compound & space group & system & functional & remark & result \\
\hline
GaN (P63mc) with Pb on 6.25% of the Ga sites (2.7×10²¹ cm⁻³) & - & periodic array of neutral dopants, at the undoped r2SCAN lattice, no spin-orbit coupling & HSE06 on r2SCAN geometries & not checked against measurements & calculated band gap of the undoped host 3.199 eV \\
(001)-oriented polar orthorhombic Hf$_{0.5}$Zr$_{0.5}$O$_{2}$ (space group Pca2_1) between short-circuited oxygen-terminated RuO$_{2}$(100) electrodes & - & 8 cation planes thick, ordered alloy, rutile RuO2 strained to fit the film, abrupt single-domain model, polarization counted from cubic fluorite, with 1/2 O removed and 1/2 N added for each outermost cation at its top interface, polarized toward the top interface & TASK on r2SCAN+rVV10 geometries & not checked against measurements; an electrode reconstructed; the film became distorted at an interface & out-of-plane electric field in the film (negative if it opposes the polarization) -11.7 MV/cm \\
GeSe with an amorphous structure & - & reaction Ge-Se + HCl → Ge-Cl + H-Se of one molecule with one Ge-Se bond, one bond picked for low TS energy, r = 2.41 Å, attacked Ge coordination: 1 Se + 3 Ge, leaving Se coordination: 2 Ge, angle at leaving atom: 113° & transition-state theory on r2SCAN+rVV10 & not checked against measurements; a learned potential made the glass; may be several orders of magnitude too high; the attacked bond doesn't fully break; no tunnelling or back reaction & log10 of the rate constant in s⁻¹ (once the molecule is beside the bond, 25 °C) -0.8; log10 of the rate per bond in s⁻¹ (in equilibrium with the gas at 1 bar, 25 °C) -0.8 \\
amorphous Si$_{40}$C$_{44}$H$_{60}$ (SiC:H, [H] = 42 at.%) & - & reaction Si-Si + H2S → Si-SH + H-Si of one molecule with one Si-Si bond, at one 2.39 Å bond picked as typical, with the attacked Si bonded to 1 H, 2 C and 1 Si, and the leaving Si to 2 C and 2 Si at angles of 95°, 115° and 130° to the bond, at the transition state & r2SCAN+rVV10 & the glass is a bond-switching model; other bonds change too & imaginary wavenumber with the rest of the glass held still 745 cm-1; distance from the attacked Si to the leaving Si 2.65 Å; distance from the attacked Si to the molecule's S 2.91 Å; distance from the molecule's S to the transferred H 2.07 Å; distance from the leaving Si to the transferred H 1.86 Å \\
reaction RhCl* → Rh* + Cl* on Si-terminated MnP-type RhSi(011) (axes b < a < c) precovered with 7.6 Cl per nm² & - & cell cross-section 1.58 nm^2 & harmonic transition-state theory on optB88-vdW//rev-vdW-DF2 & the same calculation in rev-vdW-DF2 missed its lab check on clean surfaces' barriers; the surface itself rearranges; the layer rearranges into a higher form than its reference, and a lower one may exist; the barrier may be too high, as the path starts above the reactants' lowest state; no saddle, and the path may rise further; may be too fast, as any rise to the separated fragments isn't counted & log10 of the forward rate constant in s⁻¹ (200 °C) -14.7; log10 of the forward rate constant in s⁻¹ (300 °C) -9.9; log10 of the forward rate constant in s⁻¹ (400 °C) -6.6 \\
reaction Ni(acac)2(g) + 3 N2H4(g) → Ni(s) + 6 HCN(g) + 4 CO(g) + 10 H2(g) & - & acac: acetylacetonate & CCSD(T) with measured sublimation enthalpies & - & reaction enthalpy at 298 K 8.22 eV \\
amorphous phase of In-Ga-Zn-O with 2:1:1 cation stoichiometry & - & O atom (bonded to 3 In and 1 Ga; 3.07 Å from the defect) at an O vacancy holding one H (charge +1; as H on metal; the missing O was bonded to 3 In; nearest metals In at 1.9 Å, In at 2.1 Å, In at 2.3 Å, In at 3.1 Å and Ga at 3.3 Å) & r²SCAN & such values missed their lab check; a learned potential made the glass & quadrupole coupling C_Q of ¹⁷O 1.61 MHz; field-gradient asymmetry η 0.75 \\
F/NH-terminated β-Si$_{3}$N$_{4}$(0001) (6.0 F/nm², 6.0 NH/nm²) & - & etch step (*N)2(*NH)SiF + FNO(g) → (*N)2SiF2 + *NH(NO) (FNO breaking the Si-N back bond (to *NH)), supercell cross-section 1.50 nm² & r2SCAN+rVV10 & charges from the smooth valence density & total Bader charge of the atoms that came from the gas (with the products adsorbed) -0.95 e \\
reaction AlH3(N(CH3)3)* → AlH3* + N(CH3)3* on Al-terminated RuAl(100) precovered with 1.9 dmbd per nm² & - & 1.61 nm² cell, dmbd: 2,3-dimethylbutadiene & rev-vdW-DF2 & this method missed its lab check on clean surfaces' barriers; only an estimate, as no saddle converged; the clean surface's cell may differ in width & energy of the transition state less that on the clean surface, both relative to the gas 0.36 eV \\
GeSe$_{2}$ with an amorphous structure & - & reaction Ge-Se + H2S → Ge-SH + H-Se of one molecule with one Ge-Se bond, at one 2.39 Å bond picked as typical, with the attacked Ge bonded to 4 Se, and the leaving Se to 1 Se and 1 Ge at an angle of 102° to the bond, in the product & r2SCAN+rVV10 & a learned potential made the glass & distance from the attacked Ge to the leaving Se 4.49 Å; distance from the attacked Ge to the molecule's S 2.19 Å; distance from the molecule's S to the transferred H 3.02 Å; distance from the leaving Se to the transferred H 1.48 Å \\
Nb atom occupying an W site in amorphous Ni$_{55}$W$_{45}$ & - & site-averaged & r²SCAN & not checked against measurements; a learned potential made the glass; only 1 site gave a value; sites were chosen for an easy hop of the host's atom & binding energy to a neighbouring W vacancy (positive if they attract) 0.14 eV; barrier to hop into a neighbouring W vacancy 0.66 eV \\
o-HfO$_{2}$ & Pca2$_{1}$ & complex formed by a La-for-Hf substitution and a Mg-for-Hf substitution (La$_\text{Hf}$–Mg$_\text{Hf}$), charge 0, spin 1/2, about C1 symmetry, nucleus: Mg with 7 O at 2.00 to 2.46 Å, part of the defect, 2.46 Å from the atom with the most spin & DD-PBE0 on HSE06 geometries & the electron may be partly the host's own & quadrupole coupling eQVzz/h of ²⁵Mg 9.25 MHz; net spin on the atom (in its Voronoi cell) -0.001 electrons \\
N$_{2}$ on Ru(0001) with 1.3 cod nm⁻² preadsorbed & - & 1.59 nm² cell, cod: 1,5-cyclooctadiene & rev-vdW-DF2 & - & shortest bond from adsorbate N to surface Ru 1.95 Å; N-N bond length within the adsorbate 1.12 Å \\
the aqueous cleavage of the Si-Br bond of Si(SiH3)3-Br (a cluster model of silicon after a halogen's etch) by F⁻ & - & 4 further explicit waters, etchant at 1 mol/L, associative path & ωB97M-V/SMD//B3LYP-D4 & this method missed its lab check; the change with temperature is unreliable; rough, as its top isn't a saddle & Gibbs energy barrier at 80 °C (largest rise from the reactants or any minimum reached first) 31.5 kJ/mol; log10 of the Eyring rate per bond in s⁻¹ (80 °C, 1 mol/L of etchant) 8.2 \\
slab model of the monoclinic Hf$_{0.5}$Zr$_{0.5}$O$_{2}$ (001) surface (P21/c, free-standing, 6 cation layers) & - & Hf/Zr planar ordering, 2×1 surface supercell, bare, 2 Lu_Hf and 1 V_O per 53 Å² cell, dopants in the central layers & r2SCAN on r2SCAN+rVV10 geometries & not checked against measurements; its sign can depend on which middle layer the dopants took & change on doping in the vacuum-level step (face with the higher vacuum level before doping minus face with the lower vacuum level before doping) 0.16 eV \\
theta-phase CuAl$_{2}$, (112)[1$\bar{1}$0] symmetric tilt GB, Ge on Al site & - & one segregated atom for every 0.83 nm² of boundary & r²SCAN & not checked against measurements; the fracture surfaces are metastable & Rice-Wang change in the work of separation per solute atom (negative if embrittling) (solute left where the cleavage finds it) -0.43 eV; change in the work of separation per area (solute left where the cleavage finds it) -0.08 J/m²; free-surface segregation energy from a substitutional site in bulk CuAl2 (negative if bound) (solute left where the cleavage finds it) -0.47 eV \\